## MgCu8In3 (space group R3m)
r2SCAN results
real part of the dielectric function at 633 nm: -17
optical dielectric constant (imaginary part, 633 nm): 33

## Th3Bi2N2 (space group C2/m)
r2SCAN+rVV10 results
real part of the dielectric function at 633 nm: 15
optical dielectric constant (imaginary part, 633 nm): 11

## Y3As2S (space group Immm)
r2SCAN results
real part of the dielectric function at 633 nm: 7.2
optical dielectric constant (imaginary part, 633 nm): 3.0

## MgIr4B3 (space group Pmmm)
r2SCAN results
real part of the dielectric function at 633 nm: 4.3
optical dielectric constant (imaginary part, 633 nm): 12

## Ba2IrPtSn4 (space group Amm2)
r2SCAN results
real part of the dielectric function at 633 nm: 2.4
optical dielectric constant (imaginary part, 633 nm): 13

## SrPd3Be2 (space group P6/mmm)
r2SCAN results
real part of the dielectric function at 633 nm: -6.6
optical dielectric constant (imaginary part, 633 nm): 19

## Nb4Ga2N (space group Pbam)
r2SCAN results
real part of the dielectric function at 633 nm: 7.8
optical dielectric constant (imaginary part, 633 nm): 25

## Zr5Ru (space group C2/m)
r2SCAN results
real part of the dielectric function at 633 nm: 0.08
optical dielectric constant (imaginary part, 633 nm): 24

## TiNi2Ir (space group P4/mmm)
r2SCAN results
real part of the dielectric function at 633 nm: 14
optical dielectric constant (imaginary part, 633 nm): 58

## MgRhPt (space group Imma)
r2SCAN results
real part of the dielectric function at 633 nm: -13
optical dielectric constant (imaginary part, 633 nm): 21

## La2Co (space group C2/m)
r2SCAN+rVV10 results
real part of the dielectric function at 633 nm: 0.23
optical dielectric constant (imaginary part, 633 nm): 26

## YScZn6 (space group P4/mmm)
r2SCAN results
real part of the dielectric function at 633 nm: 7.2
optical dielectric constant (imaginary part, 633 nm): 21